Simulation summary

1. monoclinic ZrO2(001) hydroxylated to 7.5 bridging OH/nm², reaction O-Zr(NMe2)3* + H2O → O-Zr(NMe2)2(OH)* + HNMe2 (co-reactant's ligand exchange; following O-H* + Zr(NMe2)4 → O-Zr(NMe2)3* + HNMe2; the grafted Zr is bonded to two O and one OH of the surface), slab area 1.07 nm² per cell: r2SCAN+rVV10 (remark: charges from the smooth valence density) Bader charge on the reacting Zr atom in the transition state 2.59 e, Bader charge on the reacting N atom in the transition state -1.29 e, Bader charge on the reacting O atom in the transition state -1.32 e, Bader charge on the reacting H atom in the transition state 0.62 e